Simulation summary

crystal  space group  case  functional  remark  result
amorphous multicomponent oxide with In, Ga and Zn cations in a mole ratio of 2:1:1  -  O atom (bonded to 2 In, 1 Ga and 1 Zn; 3.58 Å from the defect) at interstitial H (charge +1; as a hydroxyl; nearest metals In at 2.6 Å, In at 2.8 Å, In at 2.8 Å, In at 3.0 Å and Ga at 3.1 Å)  DFT (r2SCAN)  not checked against measurements; a learned potential made the glass; without the cell's charged background, about 0.2 eV higher per unit of positive charge; with the core hole its sign may differ  initial-state O 1s binding-energy shift (relative to its element's mean in the defect-free film) 0.41 eV; initial-state O 1s binding-energy shift (relative to the same atom without the defect) 0.15 eV
bare tungsten(110)  -  full inhibitor layer of bis(dimethylamino)dimethylsilane (bound by SiMe2(NMe2)2 → SiC4H12N* + C2H6N*), 1.48 nm² periodic slab, molecular surface concentration 1.3 nm⁻²  RPBE//r2SCAN+rVV10  r2SCAN+rVV10 missed its lab check on layers' densities and losses  mean reaction energy per molecule -0.36 eV; reaction energy of putting back the most weakly held molecule 0.07 eV
ZrO2 (T phase, P42/nmc symmetry)  -  epitaxial constraint: polar phase (101), biaxial strain -3%, orientation chosen by lowest energy for this phase  DFT (r2SCAN)  the same calculation in r2SCAN+rVV10 missed its lab check  mean static permittivity (at fixed strain) 36.6; static permittivity normal to the film (at fixed strain, with its fourfold axis at about 45° to the film's normal) 39.4; lowest principal static permittivity (at fixed strain) 17.2; middle principal static permittivity (at fixed strain) 38.4; highest principal static permittivity (at fixed strain) 54.1
single Sb adatom on free-standing monolayer h-BN with an H-terminated six-atom ring vacancy (6 rim atoms, one H each)  -  adsorbed state, relaxed  r2SCAN+rVV10  this method missed its lab check  distance from the sheet's mid-plane 2.86 Å
bare (001) surface of C54-TiSi2  -  C atom (bonded to 3 H and N; one of 3 alike) of intact adsorbed NMe3, adsorption density 0.64 nm⁻²  RPBE ΔSCF on r2SCAN+rVV10 geometries  not checked against measurements; the thin slab distorts; the surface is metastable, as it has a lower form  core-level C 1s binding-energy shift (relative to C bonded to 3 H and N in gaseous NMe3, after adding the adsorbate-free surface's work function) -1.29 eV
free-standing SnO2 in the rutile structure (P42/mnm, (100) slab, thickness = 6 cation layers)  -  (2×1) surface cell, 2 × (O → NH) substitution per face per 30 Å²  r2SCAN on r2SCAN+rVV10 geometries  not checked against measurements  surface energy (mean of both faces, relative to the crystal and free NH3 and H2O at 0 K) 1.90 J/m²; energy relative to the bulk rutile (P42/mnm) phase and free NH3 and H2O at 0 K 601.7 meV per cation; energy change from the bare film (per O replaced by NH, taking up NH3 and giving off H2O, negative if favorable) 0.427 eV
amorphous Si3N4 with 4.3 NH2 and 4.3 NH per nm²  -  reaction N-H* + MoCl5 → N-MoCl4* + HCl at a full inhibitor layer of benzoic acid (bound by PhCOOH + NH2* → C7H5O2* + NH3; 4.3 per nm²), 1.16 nm² cell, gas at 10 Pa  transition-state theory on HSE06-D3(BJ)//r2SCAN+rVV10  not checked against measurements; a higher saddle may lie on the way; an unconfirmed saddle; its edge-sharing tetrahedra may be unusually reactive; one patch of a glass that a learned potential made; the by-product is still bonded; the slab has a lower form; with estimated vibrations  log10 of the reverse rate constant in s⁻¹ (400 °C) 10.5
CF3C(O)2CHC(CF3)O* dissociation into CHC(CF3)O* and CF3C(O)O* on Ru(0001)  -  -  RPBE//rev-vdW-DF2  -  activation barrier from the adsorbed reactant 0.16 eV
Pt_5 cluster on the clean GaN(10-10) surface  -  most stable structure that is 3D or stands on the surface  r2SCAN+rVV10  -  shortest Pt-Pt distance within the cluster 2.48 Å; shortest distance to a surface N atom 1.97 Å; net Bader charge on the cluster -0.42 e; net Hirshfeld spin moment on the cluster 0.0 μB; adhesion energy against the free cluster frozen in this shape (positive if bound) 11.57 eV
the gas-phase dissociative ionization e⁻ + CF3Cl → CF2Cl⁺ + F + 2 e⁻  -  -  ωB97M-V//ωB97X-D3(BJ)  -  thermochemical threshold energy at 0 K 13.67 eV
ionizing electron–Zr(SiCl3)Cl3 collision in the gas phase that yields the ZrCl3 cation, a neutral SiCl3 fragment and 2 free electrons  -  -  PBE0-D3(BJ)//ωB97X-D3(BJ)  not checked against measurements  thermochemical threshold energy at 0 K 10.24 eV
dissociation step *RhH(PF3)4 → *RhH(PF3)3 + *PF3 on P/Rh(111) with 5.1 P atoms per nm² already on the surface  -  1.57 nm² surface supercell  harmonic transition-state theory on r2SCAN+rVV10//rev-vdW-DF2  the same calculation in rev-vdW-DF2 missed its lab check on clean surfaces' barriers; the surface itself rearranges; the slab's lower magnetic state isn't used  log10 of the backward rate constant in s⁻¹ (300 °C, per site at unit coverages) -13.4
gas-phase reaction [ZnF2]2 → 2 ZnF2  -  -  ωB97M(2)//PBE0-D3(BJ)  not checked against measurements  dissociation enthalpy at 298 K 123.9 kJ/mol
cubic titanium mononitride  Fm-3m, No. 225  freestanding 0.42-nm-thick (100)-oriented thin film, 2-layer slab at 300 K, current in the [001] direction  DFT (r2SCAN)  not checked against measurements  ballistic conductance per width 7.12 G₀/nm; ballistic conductance per cross-sectional area 1.30 ×10¹⁵ S/m²; ratio to the bulk's ballistic conductance per area 1.16; ratio to the bulk's conductivity (at the same constant relaxation time) 0.963
amorphous HfO2 with 6.7 OH/nm² after adsorption of 5.0 HCl/nm²  -  surface unit cell of 1.20 nm²  r2SCAN+rVV10  a rebuilt layer, which a real surface needn't reach; one patch of a glass that a learned potential made  mean Bader charge before the modification (surface Hf bonded to 1 Cl of the added atoms) 2.72 e; mean Bader charge after the modification (surface Hf bonded to 1 Cl of the added atoms) 2.70 e; mean length of the intact back bonds to O before the modification (surface Hf bonded to 1 Cl of the added atoms) 2.166 Å; mean length of the intact back bonds to O after the modification (surface Hf bonded to 1 Cl of the added atoms) 2.159 Å
the gas-phase reaction SiF(CH3)3 → Si(CH2)(CH3)2 + HF  -  -  RPBE//PBE0-D3(BJ)  the same calculation in ωB97M-V missed its lab check on main-group barriers; the saddle lies below the separated products  activation enthalpy at 298 K (one step) 307.5 kJ/mol
bare Si(100), with buckled dimers (p(2×2))  -  surface Si atom (bonded to 3 Si, and to O of the adsorbate; 0.4 Å below the adsorbate-free surface's top heavy atom) beside intact adsorbed hexafluoroacetylacetone (enol), coverage 0.85 per nm²  HSE06 ΔSCF on r2SCAN+rVV10 geometries  its lab check passed, but had no case like this  core-level Si 2p3/2 binding energy (from the vacuum level of the adsorbate-free surface, calibrated to one measured line) 105.15 eV; core-level Si 2p3/2 binding-energy shift (relative to the substrate's own line) 0.85 eV
gas-phase reaction SnMe(NMe2)3 + HF → SnF(NMe2)3 + CH4  -  -  r2SCAN-D4//PBE0-D3(BJ)  not checked against measurements; the barrier from the reactants' complex may be much higher  activation enthalpy at 298 K (one step, from separated reactants) 61.6 kJ/mol
clean Ge(001) 2×1  -  reaction PH3(g) → PH2* + H* (dissociative adsorption; PH2 goes to the Ge atom and H to the Sn atom) at the two atoms of one dimer (bare Ge and bare Sn), surface cell area 2.56 nm²  r2SCAN+rVV10  this method missed its lab check on barriers  activation barrier (from the adsorbed state) 1.10 eV; transition-state energy (relative to the separated reactants) 0.01 eV; reverse barrier 1.21 eV
SiO2/Si(001) stack (structure 3)  -  Si atom (bonded to 3 Si at 2.31 to 2.38 Å; 0.0 Å from the defect's centre; 0.7 Å into the Si from the interface) at a Si dangling bond (backed by three Si, a centre of the Pb family) (charge -1; 0.7 Å into the Si from the interface) in a stack  PBEsol ΔSCF on HSE06 geometries  atoms' shifts narrowly missed their lab check; one small model of the interface; the frozen core made Si's shifts 12% too large in test molecules  core-level Si 2p binding-energy shift (relative to the mean line inside the Si without the defect) -1.35 eV; initial-state part of the Si 2p shift (relative to the mean line inside the Si without the defect) -1.41 eV; final-state (screening) part of the Si 2p shift (relative to the mean line inside the Si without the defect) 0.06 eV
Pca2₁ ZrO2 with La on 3.12% and Nb on 3.12% of the cation sites  -  zero pressure, single Zr30LaNbO64 SQS realization, uniform (no nucleation or domain walls) switching through the tetragonal phase  DFT (r2SCAN)  not checked against measurements  switching barrier 33.5 meV per formula unit; energy of the reversed state relative to the start, with the dopants left in place -4.1 meV per formula unit; spontaneous polarization (half the charge switched along c) 50.3 μC/cm²
a-Al2O3/a-InGaZnO4 interface with a nearby oxygen vacancy  -  in the amorphous InGaZnO4, 2.5 Å away from interface 2  hybrid DFT (HSE06)  one site in one model; a metastable level; a nearby site is lower; a lower state of another sort isn't counted; this method missed its lab check  transition level above valence band of amorphous InGaZnO4 (+1/0) 1.22 eV
Mg-doped polar orthorhombic (Pca2_1) Hf0.5Zr0.5O2 with Mg on 3.12% of cation sites, compensating vacancies on 1.56% and uncompensated vacancies on 3.12% of the O sites  -  cell and ions relaxed to zero stress, single Zr16Hf15MgO61 SQS cell  r2SCAN+rVV10  not checked against measurements  mean static permittivity (at fixed strain) 24.0; mean optical permittivity 5.17; static permittivity along the long axis a (at fixed strain) 20.5; static permittivity along b (at fixed strain) 25.3; static permittivity along the polar axis c (at fixed strain) 26.0
gas-phase dissociative ionization e⁻ + GaH3(OMe2) → GaH3 + Me2O⁺ + 2 e⁻  -  -  CCSD(T)//ωB97X-D3(BJ)  not checked against measurements  thermochemical threshold energy at 0 K 10.61 eV